Calculated properties

* Sr₄SiGeF₁₆ (space group C2/m): MS0 (remark: doubtful: it includes the strain energy of another functional's geometry) energy of mixing ΔE_mix (reference states: Sr₂SiF₈ and Sr₂GeF₈, both in space group C2/m) 1.170 meV atom⁻¹